First-principles data

Bi2O2Te (I4/mmm), +2% strain applied along the [001] axis by TM -> near-Fermi-level density of states (DOS, window half-width ≈ 0.2 eV) 0.051 states/eV per atom, energy difference ΔE with respect to the unstrained lattice 1.747 meV/atom, applied uniaxial stress (σ > 0 for tension) 1.583 GPa
zinc-blende Sn0.5Ge0.5, -1.5% (110) biaxial strain by LDA -> near-Fermi-level density of states (DOS, window half-width ≈ 0.2 eV) 0.040 states/eV per atom, energy difference ΔE with respect to the unstrained lattice 4.650 meV/atom, mean in-plane stress σ∥ (positive = tensile) -1.785 GPa
CdSnTe4Zn2 (I-4) by PBEsol -> V/N 33.1 Å³/atom
Zr6GaSi (Pm-3) by PBEsol -> min. optical phonon freq. at Γ (imag. as negative) 107.5 1/cm
BaTa2F6 (P-31m) by r²SCAN -> average electron effective mass 0.23 m₀
CeCl6CsNa2 (R3) by optB88-vdW+U -> maximum spin magnetic moment on a single atom 0.988 Bohr magnetons
ordered Hg0.75Zn0.25S0.5Se0.5 (Cmm2) by r²SCAN -> ΔEf -0.40 eV per atom
ordered In0.4Al0.6As (R3m) by PET-OMat-S (machine-learned potential) -> GH 32.20 GPa, Young's modulus (Voigt–Reuss–Hill average) 81.51 GPa, elastic stiffness constant C11 105.2 GPa, elastic stiffness constant C12 36.03 GPa, elastic stiffness constant C13 30.50 GPa, elastic stiffness constant C33 117.5 GPa
CaS3 (Aea2) by PBEsol (remark: without LO-TO splitting) -> ω_max(Γ) 480 1/cm
Ca2Si (Fm-3m), +4.5% uniaxial strain along [001] by PBEsol -> V/N 30.7 Å³/atom
ordered Hf2.5Ti0.5Fe2Ni (I4/mmm) by PBEsol -> theoretical band gap 0.00 eV
Cu2In (Cmcm), at 8 GPa by LDA -> V/N 13.3 Å³/atom